Simulation summary

Within HISS, a missing As atom near the Al2O3/In0.5Ga0.5As(001) interface, As-terminated on the In0.5Ga0.5As side (6.8 Å into the In0.5Ga0.5As from interface 1, the upper As-terminated (001) face of In0.5Ga0.5As against Al2O3, site bonded to 2 Ga + 2 In) (remark: one site in one model; a metastable level in HSE06; the same calculation in HSE06 missed its lab check) is found to have a transition level above valence band of In0.5Ga0.5As (+3/+2) of 0.20 eV.